First-principles data

The initial uptake of RuO4 after the inhibitor trimethoxy(propyl)silane (100 Pa; a full layer wherever it stays) on clean TiN(100) versus amorphous SiO2 with a surface OH density of 4.1 per nm² (precursor pressure at the surface 10 Pa) was studied in transition-state theory on r²SCAN+rVV10 (no better than guessing on published processes) (remark: this method missed its lab check on sticking probabilities; first steps on ideal surfaces, not a film's selectivity; one patch of a glass that a learned potential made; the limits are for a further step that takes 1 s or no time; the slab has a lower form; this approach missed its lab check on selectivity; uptake on TiN(100) may be too high), where its lower limit of log10(uptake rate on TiN(100) / uptake rate on SiO2) at 150 °C equals 11.3, its lower limit of log10(uptake rate on TiN(100) / uptake rate on SiO2) at 250 °C equals 10.0, its lower limit of log10(uptake rate on TiN(100) / uptake rate on SiO2) at 350 °C equals 9.1, its upper limit of the base-10 logarithm of the uptake rate on TiN(100) relative to SiO2 at 150 °C equals 23.4, its upper limit of the base-10 logarithm of the uptake rate on TiN(100) relative to SiO2 at 250 °C equals 22.0 and its upper limit of the base-10 logarithm of the uptake rate on TiN(100) relative to SiO2 at 350 °C equals 21.1.